PBE+D3(BJ) gives niobium tungsten selenide (NbWSe4) [P-6m2] a density of states within about 0.2 eV of the Fermi level of 0.463 states/eV per atom.